Calculated properties

formula & case & theory & remark & log10(k/s⁻¹) from the adsorbed state at 300 °C & log10(k/s⁻¹) from the adsorbed state at 400 °C \\
\hline
OH-terminated α-cristobalite SiO2(101) with 4.9 OH nm⁻² as single silanols & reaction O-Si(NMe2)3* + H2O → O-Si(NMe2)2(OH)* + HNMe2 (co-reactant's ligand exchange; following O-H* + Si(NMe2)4 → O-Si(NMe2)3* + HNMe2; the grafted Si is bonded to one O of the surface), cell area 1.63 nm² & transition-state theory on r2SCAN+rVV10 & this method missed its lab check on barriers & 2.0 & 3.4 \\